Simulation summary

At the HSE06 hybrid DFT level, NbSe2Te2W (P-6m2) (remark: doubtful: it includes the strain energy of another functional's geometry) shows an E_form of -0.51 eV per atom.
At the r2SCAN meta-GGA level, BaZn2 (P6/mmm) shows an E_form of -0.20 eV per atom.
According to r2SCAN meta-GGA, Ge2Te3 (P-31m) (remark: doubtful: it includes the strain energy of another functional's geometry) has an E_form of -0.03 eV per atom.
According to r2SCAN+SOC, ZrTaGa (Imma) has an E_form of -0.36 eV per atom.
At the optB88-vdW level, ordered In0.25Ga0.25Al0.5Sb0.25As0.75 (Cm) (remark: doubtful: it includes the strain energy of another functional's geometry) shows an E_form of -0.09 eV per atom.
According to HSE06 hybrid DFT, BeHg3Se2Te2 (Cmm2) (remark: doubtful: it includes the strain energy of another functional's geometry) has an E_form of -0.35 eV per atom.
At the rVV10 level, ordered SnS0.5Te1.5 (P-3m1) shows an E_form of -0.09 eV per atom.
According to HSE06 hybrid DFT, α-tungsten monoboride (remark: doubtful: it includes the strain energy of another functional's geometry) has an E_form of -0.39 eV per atom. Measurements on WB (I41/amd) find a formation enthalpy of -63 kJ/mol (α, tetragonal Bg α-MoB-type, 298 K).